Calculated properties

[HSE06+D3(BJ)//r2SCAN+rVV10] Ir_4 cluster on α-cristobalite SiO₂(101) (2.4 OSiMe3/nm², 2.4 OH/nm²), most favorable adsorption geometry found, cluster unreacted with the surface (remark: the same calculation in r2SCAN+rVV10 missed its lab check; may include a change of the surface itself; an atom lies within the surface; rests on an intact structure that is metastable against reacting with the surface; the flat form isn't level): binding energy per atom relative to isolated adatoms (positive = bound) = 1.82 eV, binding energy per atom relative to free atoms (positive = bound) = 3.48 eV, E_frag (2 + 2 atoms, fragments adsorbed) = 3.87 eV
[transition-state theory on r2SCAN+rVV10] bare TiN(100) surface, reaction [C6H6N]* + Ru(dmbd)(CO)3 → [C6H6N]Ru(dmbd)(CO)2* + CO (Ru(dmbd)(CO)3 = tricarbonyl(2,3-dimethylbutadiene)ruthenium) at a full inhibitor layer of aniline (bound by aniline → C6H6N* + ½ H2; 4.5 per nm²), 1.78 nm² supercell, gas pressure 10 Pa (remark: not checked against measurements; from a constrained structure, not a true saddle; its electronic state is in doubt; the final products' energy is unknown; with estimated vibrations): lg(r_net / s⁻¹) per site, competing pathways excluded, T = 150 °C = -55.3, lg(r_net / s⁻¹) per site, competing pathways excluded, T = 250 °C = -45.4, lg(r_net / s⁻¹) per site, competing pathways excluded, T = 350 °C = -38.6
[ωB97M-V//ωB97X-D3(BJ)] EI fragmentation PtI + e⁻ → I⁺ + Pt + 2e⁻ in the gas phase (remark: not checked against measurements; includes a large, rough spin-orbit shift; a ground state's spin is unsure): thermodynamic energy threshold E_thr at 0 K = 12.83 eV
[r2SCAN+rVV10 on rescaled r2SCAN geometries] trigonal ditantalum nitride (space group P3̄1m), F bound to the N vacancy, most favorable of the nonequivalent N sites, F surrounded by 4 Ta and 2 N, counting the cost of creating the vacancy, chemical potentials of F from gaseous F₂ and of N from its elemental phase (remark: not checked against measurements): heat of solution without zero-point correction = 2.10 eV, E_sol incl. r2SCAN ZPE = 2.16 eV
[transition-state theory on HSE06-D3(BJ)//r2SCAN+rVV10] amorphous Al₂O₃ surface with an OH density of 7.2 nm⁻², reaction [C3H7O]* + MoO2Cl2 → Cl* + [C3H7O]MoO2Cl at a full inhibitor layer of isopropanol (bound by iPrOH + OH* → C3H7O* + H2O; 3.6 per nm²), 1.11 nm² supercell, gas pressure 10 Pa (remark: not checked against measurements; from a constrained structure, not a true saddle; one patch of a glass that a learned potential made; the constraint may raise the top; the slab has a lower form; the true top may be higher; with estimated vibrations): lg(r_net / s⁻¹) per site, competing pathways excluded, T = 250 °C = -1.4, lg(r_net / s⁻¹) per site, competing pathways excluded, T = 400 °C = -1.4, lg(r_net / s⁻¹) per site, competing pathways excluded, T = 550 °C = -1.4
[DFT (LDA)] (110)-oriented rock-salt MgO/BeO superlattice, 4:2 cation-layer sequence, relaxed to zero stress, P21, apc ≤ bpc (remark: the same calculation in r2SCAN+rVV10 missed its lab check): wavenumber of the soft transverse optical phonon polarised along a = 175 cm^-1, soft-mode frequency along the b axis = 307 cm^-1, polar soft-mode frequency ωSM along c = 249 cm^-1, Δε_soft/ε_ion along a = 0.44, relative contribution of the soft mode to the lattice dielectric constant along b = 0.14, soft-mode fraction of the ionic dielectric tensor component ε_ion,cc = 0.26
[rev-vdW-DF2//r2SCAN+rVV10] fluorinated wurtzite ZnO(10-10), with 11.9 F per nm², ligand transfer F* + B(CH3)3 → CH3* + BF(CH3)2, which hands CH3 to a top Zn atom (originally bonded to 4 F and 1 O), 1.34 nm² cell (remark: not checked against measurements; the surface is metastable, as it has a lower form): initial-state adsorption energy E_ads (negative values indicate binding) = -0.33 eV, overall reaction energy, separated reactants to separated products = -0.12 eV, reaction energy to the adsorbed products, referenced to the separated reactants, excluding desorption = -0.52 eV, desorption energy of the gaseous reaction product = 0.40 eV, energy of the separated products relative to the separated reactants, in the most stable surface configuration found = -0.30 eV
[r2SCAN on HSE06 geometries] beta-gallium oxide (space group C2/m), substitutional Mg impurity at the Ga site, charge 0, spin 1/2, on the Ga site with 6 O at a mean 2.00 Å, about C1 symmetry, nucleus: Ga with 4 O at 1.81 to 1.86 Å, 3.29 Å from the atom with the most spin: ⁶⁹Ga quadrupolar coupling constant CQ = 17.5 MHz, integrated spin magnetization in the atom's Voronoi volume = -0.002 electrons
[optB88-vdW//rev-vdW-DF2] the reaction SiH3Br* → SiH3* + Br* on Si-terminated NbSi2(10-12) (remark: not checked against measurements): reaction energy at infinite separation of the adsorbed species = -0.84 eV
[optB88-vdW//rev-vdW-DF2] elementary step CH₂C(CH)CH₂O* + O* → CH₂C(C)CH₂O* + OH* on Ru(101̄5) (remark: not checked against measurements): reaction energy at infinite separation of the adsorbed species = -0.36 eV
[LAK on r2SCAN geometries] amorphous 2:1:1 indium-gallium-zinc oxide, O atom (bonded to 4 In; 3.35 Å from the defect) at an O vacancy (charge 0; the missing O was bonded to 1 In, 1 Ga and 1 Zn; nearest metals Zn at 1.5 Å, Ga at 1.7 Å, In at 2.1 Å, Ga at 2.9 Å and Zn at 3.5 Å) (remark: such values missed their lab check; a learned potential made the glass): oxygen-17 quadrupolar coupling C_Q = -0.95 MHz
[DFT (r2SCAN)] oxygen vacancy (V_O) in amorphous indium zinc oxide with In:Zn = 1:3, structure 5, 153 atoms per cell (remark: a learned potential made the glass; not checked against measurements): percolation barrier for migration, referenced to the deepest site, charge +2 = 1.07 eV